{"formula": "trigonal Cr2FeSrO8", "sg": "P-3m1", "case": "-2% uniaxial strain along [11-20]", "xc": "r2SCAN", "volume [Å³/atom]": 14}